Computed values

| Compound | Symmetry | Functional | Density [g/cm³] | Energy above competing phases [meV/atom] | Cohesive energy [eV/atom] |
|---|---|---|---|---|---|
| V₅O₄ | No. 12 | r2SCAN | 5.85 | 59 | 5.82 |
| Ac₃SiN₄F | No. 140 | r2SCAN | 9.15 | 62 | 5.78 |